DFT results

monoclinic Ga2O3, As-on-O substitution, threefold-coordinated O site with two tetrahedral Ga neighbors, +1 charge state, free-carrier scattering neglected, defect concentration 1×10²⁰ cm⁻³; r2SCAN + T-matrix and Boltzmann transport (remark: this method missed its lab check on dopants that give free carriers); mean phonon-defect scattering rate at 1.5 THz (mass perturbation only) 0.32 ns⁻¹; mean phonon-defect scattering rate at 2 THz (mass perturbation only) 1.4 ns⁻¹; mean phonon-defect scattering rate at 3 THz (mass perturbation only) 14 ns⁻¹; mean phonon-defect scattering rate at 4 THz (mass perturbation only) 20 ns⁻¹; mean phonon-defect scattering rate at 6 THz (mass perturbation only) 14 ns⁻¹
bixbyite In2O3 (Ia-3, No. 206), F-on-O substitution, 1×10²⁰ cm⁻³ of defects in the +1 charge state, neglecting phonon-carrier scattering; HSE06 (partly with r2SCAN force constants) + T-matrix and Boltzmann transport (remark: the same calculation in r2SCAN missed its lab check on dopants that give free carriers; the change in the bonds probably reaches beyond the atoms calculated); mean phonon-defect scattering rate at 0.5 THz (mass perturbation only) 9.8e-06 ns⁻¹; mean phonon-defect scattering rate at 1 THz (mass perturbation only) 0.00015 ns⁻¹; mean phonon-defect scattering rate at 1.5 THz (mass perturbation only) 0.00073 ns⁻¹; mean phonon-defect scattering rate at 2 THz (mass perturbation only) 0.0022 ns⁻¹; mean phonon-defect scattering rate at 3 THz (mass perturbation only) 0.0084 ns⁻¹; mean phonon-defect scattering rate at 4 THz (mass perturbation only) 0.010 ns⁻¹
Ge, substitutional N, 1×10²⁰ cm⁻³ of defects in the -1 charge state, neglecting phonon-carrier scattering; HSE06 (partly with r2SCAN force constants) + T-matrix and Boltzmann transport (remark: the same calculation in r2SCAN missed its lab check on dopants that give free carriers; from a small supercell, whose images affect the defect strongly; the force constants are rough); mean phonon-defect scattering rate at 0.5 THz (mass perturbation only) 0.0066 ns⁻¹; mean phonon-defect scattering rate at 1 THz (mass perturbation only) 0.11 ns⁻¹; mean phonon-defect scattering rate at 1.5 THz (mass perturbation only) 0.61 ns⁻¹; mean phonon-defect scattering rate at 2 THz (mass perturbation only) 3.5 ns⁻¹; mean phonon-defect scattering rate at 3 THz (mass perturbation only) 25 ns⁻¹; mean phonon-defect scattering rate at 4 THz (mass perturbation only) 44 ns⁻¹
GaAs, Na-on-Ga substitution, 1×10²⁰ cm⁻³ of defects in the -2 charge state, neglecting phonon-carrier scattering; r2SCAN + T-matrix and Boltzmann transport (remark: this method missed its lab check on dopants that give free carriers); mean phonon-defect scattering rate at 0.5 THz (mass perturbation only) 0.0048 ns⁻¹; mean phonon-defect scattering rate at 1 THz (mass perturbation only) 0.086 ns⁻¹; mean phonon-defect scattering rate at 1.5 THz (mass perturbation only) 0.56 ns⁻¹; mean phonon-defect scattering rate at 2 THz (mass perturbation only) 3.4 ns⁻¹; mean phonon-defect scattering rate at 3 THz (mass perturbation only) 25 ns⁻¹; mean phonon-defect scattering rate at 4 THz (mass perturbation only) 5.6 ns⁻¹